{"compound": "HfZrO4", "space_group": "Pc", "system": "Sr on Hf's site next to Sr on Hf's site, polar orthorhombic phase, Hf and Zr in alternate (001) planes, charge -1, spin 1/2, about C1 symmetry, nucleus: Sr with 8 O at 2.34 to 3.08 Å, part of the defect, 3.51 Å from the atom with the most spin", "method": "DFT-HSE06", "remark": "this charge is never the stable one; the isotropic part lacks core polarization", "⁸⁷Sr hyperfine principal value A1 (ordered by increasing magnitude) [MHz]": -0.04, "intermediate-magnitude principal value of the ⁸⁷Sr hyperfine tensor [MHz]": -0.04, "largest-magnitude principal value of the ⁸⁷Sr hyperfine tensor [MHz]": -0.27}
{"compound": "hexagonal La2O3", "system": "strontium-on-lanthanum substitution neighboring a nitrogen-on-oxygen substitution, charge +3, spin 1/2, on the O site with 4 La at a mean 2.39 Å, about C1 symmetry, nucleus: Sr with 7 O at 2.42 to 2.86 Å and 1 N at 2.66 Å, part of the defect, 2.66 Å from the atom with the most spin", "method": "DFT-HSE06", "remark": "the isotropic part lacks core polarization", "⁸⁷Sr hyperfine principal value A1 (ordered by increasing magnitude) [MHz]": -2.34, "intermediate-magnitude principal value of the ⁸⁷Sr hyperfine tensor [MHz]": -2.92, "largest-magnitude principal value of the ⁸⁷Sr hyperfine tensor [MHz]": -4.00}
{"compound": "tetragonal SrTiO3", "system": "mercury-on-titanium substitution, charge -1, spin 1/2, about C1 symmetry, nucleus: Sr with 11 O at 2.54 to 2.91 Å, 3.41 Å from the atom with the most spin, mean of 2 alike", "method": "DFT-HSE06", "remark": "this charge is never the stable one; some of the distortion may be the host's own; the isotropic part lacks core polarization", "⁸⁷Sr hyperfine principal value A1 (ordered by increasing magnitude) [MHz]": 1.03, "intermediate-magnitude principal value of the ⁸⁷Sr hyperfine tensor [MHz]": 1.05, "largest-magnitude principal value of the ⁸⁷Sr hyperfine tensor [MHz]": 1.08}
{"compound": "baddeleyite-type HfO2", "system": "strontium-on-hafnium substitution neighboring a sulfur-on-oxygen substitution, charge +1, spin 1/2, on the O site with 3 Hf at a mean 2.08 Å, about C1 symmetry, nucleus: Sr with 6 O at 2.25 to 2.51 Å and 1 S at 2.74 Å, part of the defect, 2.74 Å from the atom with the most spin", "method": "DFT-HSE06", "remark": "this charge is never the stable one; the isotropic part lacks core polarization", "⁸⁷Sr hyperfine principal value A1 (ordered by increasing magnitude) [MHz]": 1.57, "intermediate-magnitude principal value of the ⁸⁷Sr hyperfine tensor [MHz]": 1.74, "largest-magnitude principal value of the ⁸⁷Sr hyperfine tensor [MHz]": -4.80}